Calculated properties

Crystal  Symmetry  Theory  Remark  Formation enthalpy [eV atom⁻¹]  experimental value
AuAgCs3I  C2/c  DFT (r2SCAN)  -  -0.7  -
AgAlS2  R-3m  DFT (PBEsol)  -  -0.8  -
AgSCO3F3  R-3  r²SCAN+D3(BJ)  -  -1.3  -
GaZn2AgS2Se2  Cm  DFT (PBEsol)  -  -0.6  -
Al6NbTi5  Immm  DFT (r2SCAN)  -  -0.5  -
AgNCO  R-3  r²SCAN+D3(BJ)-ATM  -  0.3  -
SrCaCu2As2  P-3m1  DFT (r2SCAN)  -  -1.0  -
orthorhombic Ba2SiO4  Pnma  DFT (r2SCAN)  -  -3.3  formation enthalpy -2287.8 kJ/mol (298 K)
GaAl2AsSb2  Cm  DFT (PBEsol)  -  -0.2  -
SnInAu2Ba  I-4m2  hybrid DFT (HSE06)  doubtful: it includes the strain energy of another functional's geometry  -0.6  -
ZrCo6Si6  P6/mmm  DFT (PBEsol)  -  -0.7  -
Rh4WMo  P-1  WC  doubtful: it includes the strain energy of another functional's geometry  -0.3  -